Calculated properties

TiMoS4 (#187), +1.5% uniaxial strain along [1-100], other dimensions held / GFN1-xTB (tight binding) (remark: doubtful: it relaxed to a cell whose proportions differ from the given one's by over 8%) / energy relative to the unstrained cell: 1.745 meV/atom / uniaxial stress, positive in tension: 1.980 GPa